DFT results

When CCr$_{2}$Fe (Pnma) is calculated with r2SCAN, the occupation n_3d per Cr atom is 5.0, the E$_{F}$-referenced center of mass of the occupied Cr 3d partial DOS is -2.45 eV, the occupation n_3d per Fe atom is 6.7, the E$_{F}$-referenced center of mass of the occupied Fe 3d partial DOS is -2.49 eV, the occupation n_2p per C atom is 3.5 and the E$_{F}$-referenced center of mass of the occupied C 2p partial DOS is -5.10 eV. When Ca5Co2Sc2O12 (C2) is calculated with r²SCAN+U, the occupation n_3d per Co atom is 6.9, the occupied Co 3d band center relative to the valence band maximum is -3.40 eV, the occupation n_3d per Sc atom is 1.3, the occupied Sc 3d band center relative to the valence band maximum is -2.33 eV, the occupation n_2p per O atom is 5.1 and the occupied O 2p band center relative to the valence band maximum is -1.93 eV. We ran r2SCAN on Ge$_{3}$La$_{2}$Zn$_{5}$ (Ibam) and found that its occupation n_5d per La atom is 2.5, its E$_{F}$-referenced center of mass of the occupied La 5d partial DOS is -2.98 eV, its occupation n_4f per La atom is 0.2, its E$_{F}$-referenced center of mass of the occupied La 4f partial DOS is -1.74 eV, its occupation n_3d per Zn atom is 9.9 and its E$_{F}$-referenced center of mass of the occupied Zn 3d partial DOS is -7.99 eV. When BaMg$_{2}$SiZn (I4mm) is calculated with r2SCAN, the occupation n_5p per Ba atom is 6.0, the E$_{F}$-referenced center of mass of the occupied Ba 5p partial DOS is -13.57 eV, the occupation n_3d per Zn atom is 10, the E$_{F}$-referenced center of mass of the occupied Zn 3d partial DOS is -7.27 eV, the occupation n_3p per Si atom is 4.3 and the E$_{F}$-referenced center of mass of the occupied Si 3p partial DOS is -1.92 eV. When BaO$_{8}$P$_{2}$Tc (C2/m) is calculated with r2SCAN, the occupation n_2p per O atom is 5.0 and the occupied O 2p band center relative to the valence band maximum is -4.02 eV. When AgMnRbTe$_{2}$ (Cmme) is calculated with r²SCAN+rVV10, the occupation n_4p per Rb atom is 6.0, the occupied Rb 4p band center relative to the valence band maximum is -11.38 eV, the occupation n_4d per Ag atom is 9.9, the occupied Ag 4d band center relative to the valence band maximum is -3.71 eV, the occupation n_3d per Mn atom is 5.5 and the occupied Mn 3d band center relative to the valence band maximum is -2.73 eV. We ran r2SCAN on GaLu$_{5}$S$_{9}$ (P-1) and found that its occupation n_3p per S atom is 4.7 and its occupied S 3p band center relative to the valence band maximum is -2.03 eV. We ran r2SCAN on Y3Ir2PdIn2Sn (Amm2) and found that its occupation n_4d per Y atom is 2.0, its E$_{F}$-referenced center of mass of the occupied Y 4d partial DOS is -2.51 eV, its occupation n_5d per Ir atom is 8.2, its E$_{F}$-referenced center of mass of the occupied Ir 5d partial DOS is -2.32 eV, its occupation n_4d per Pd atom is 9.3 and its E$_{F}$-referenced center of mass of the occupied Pd 4d partial DOS is -3.54 eV. When CrMn$_{2}$V$_{8}$ (C2/m) is calculated with r2SCAN, the occupation n_3d per V atom is 4.0, the E$_{F}$-referenced center of mass of the occupied V 3d partial DOS is -1.49 eV, the occupation n_3d per Cr atom is 5.3, the E$_{F}$-referenced center of mass of the occupied Cr 3d partial DOS is -1.56 eV, the occupation n_3d per Mn atom is 5.8 and the E$_{F}$-referenced center of mass of the occupied Mn 3d partial DOS is -2.35 eV. When Cu$_{2}$La$_{2}$Pd$_{5}$ (P4/mmm) is calculated with r2SCAN, the occupation n_5d per La atom is 2.1, the E$_{F}$-referenced center of mass of the occupied La 5d partial DOS is -3.09 eV, the occupation n_4f per La atom is 0.2, the E$_{F}$-referenced center of mass of the occupied La 4f partial DOS is -2.53 eV, the occupation n_4d per Pd atom is 9.3 and the E$_{F}$-referenced center of mass of the occupied Pd 4d partial DOS is -3.06 eV. When InO$_{6}$PdTa (P4$_{2}$nm) is calculated with r2SCAN, the occupation n_5d per Ta atom is 2.3, the occupied Ta 5d band center relative to the valence band maximum is -4.08 eV, the occupation n_2p per O atom is 4.9 and the occupied O 2p band center relative to the valence band maximum is -2.89 eV. When O$_{7}$P$_{2}$Pt (P-1) is calculated with r2SCAN, the occupation n_5d per Pt atom is 7.6, the occupied Pt 5d band center relative to the valence band maximum is -3.81 eV, the occupation n_3p per P atom is 1.1, the occupied P 3p band center relative to the valence band maximum is -6.41 eV, the occupation n_2p per O atom is 5.0 and the occupied O 2p band center relative to the valence band maximum is -4.08 eV. We ran r2SCAN on AmF$_{12}$Zr$_{2}$ (C2/m) and found that its occupation n_6d per Am atom is 1.1, its occupied Am 6d band center relative to the valence band maximum is -3.77 eV, its occupation n_5f per Am atom is 5.5, its occupied Am 5f band center relative to the valence band maximum is -1.23 eV, its occupation n_4d per Zr atom is 1.4 and its occupied Zr 4d band center relative to the valence band maximum is -3.91 eV. When AlGaNi$_{14}$ (P4/mmm) is calculated with r2SCAN, the occupation n_3d per Ni atom is 8.8, the E$_{F}$-referenced center of mass of the occupied Ni 3d partial DOS is -2.28 eV, the occupation n_4s per Ga atom is 1.3, the E$_{F}$-referenced center of mass of the occupied Ga 4s partial DOS is -7.81 eV, the occupation n_4p per Ga atom is 2.6 and the E$_{F}$-referenced center of mass of the occupied Ga 4p partial DOS is -4.50 eV. When Ag$_{4}$AlAu$_{4}$ (I4/mmm) is calculated with r2SCAN, the occupation n_4d per Ag atom is 9.9, the E$_{F}$-referenced center of mass of the occupied Ag 4d partial DOS is -4.76 eV, the occupation n_5d per Au atom is 9.7, the E$_{F}$-referenced center of mass of the occupied Au 5d partial DOS is -4.68 eV, the occupation n_3p per Al atom is 2.4 and the E$_{F}$-referenced center of mass of the occupied Al 3p partial DOS is -4.40 eV. When PaPtRbS$_{3}$ (Cmcm) is calculated with r²SCAN+rVV10, the occupation n_4p per Rb atom is 6.0, the occupied Rb 4p band center relative to the valence band maximum is -11.43 eV, the occupation n_5d per Pt atom is 8.8, the occupied Pt 5d band center relative to the valence band maximum is -3.08 eV, the occupation n_6d per Pa atom is 2.9 and the occupation n_5f per Pa atom is 1.7.